Computed values

1. orthorhombic K4ZnBeO4 in I222: DFT (r2SCAN) high-frequency dielectric constant 2.95, min. optical phonon freq. (Γ point) 88 cm^-1, highest phonon frequency at Γ with the non-analytical term correction 721 cm^-1
2. monoclinic TlPb2O2Cl3 in C2/m: DFT (r2SCAN) high-frequency dielectric constant 4.80
3. orthorhombic Lu2HfO5 in Imm2: DFT (r2SCAN) high-frequency dielectric constant 4.07, min. optical phonon freq. (Γ point) 92 cm^-1, highest phonon frequency at Γ with the non-analytical term correction 704 cm^-1
4. Ba2CuO2I in Pmmn: DFT (r2SCAN) high-frequency dielectric constant 3.69
5. orthorhombic Cs2ZnO2 in Ibam: DFT (r2SCAN) high-frequency dielectric constant 3.54, min. optical phonon freq. (Γ point) 32 cm^-1, highest phonon frequency at Γ with the non-analytical term correction 469 cm^-1